1. PbSnZr₂Ba₄O₁₂ (I4/mmm), +3.38% [110]/[001] shear strain: HSEsol computed minimum direct band gap 2.640 eV
2. Hf₂ZrPb₃O₉ (P4/mmm): SevenNet-0 (machine-learned potential) enthalpy of formation -2.52 eV per atom
3. delta-NbN: r²SCAN+SOC (remark: doubtful) electronic density of states near the Fermi level (within about 0.2 eV) 0.434 states/eV per atom
4. PdAu (R-3m): PET-OMAD-S (machine-learned potential) cell volume per atom 15.7 Å³ per atom
5. Ni₇Hf₄Ge₆ (Im3̄m), [001] axis strained uniaxially by +0.8%: PBEsol electronic density of states near the Fermi level (within about 0.4 eV) 0.742 states/eV per atom, energy relative to the unstrained structure 0.425 meV/atom, longitudinal stress in uniaxial tension (+) or compression (−) 1.323 GPa
6. SnZnPCl, sheet: PBE (remark: doubtful) ionization potential (IP) 4.78 eV
7. Fe₂PdPt (C2/m): EAM (force field) cell volume per atom 12.9 Å³ per atom
8. GaIn₄Sb₅ (Cm), ε_biax = -2.4% in the (001) plane: PBE lattice parameter along the a axis 14.99 Å, length of lattice vector b 4.535 Å, unit-cell edge length c 11.38 Å, mass density 5.529 g/cm^3, avg. NN distance rNN 2.773 Å, shortest In–X distance (X in the first shell) 2.825 Å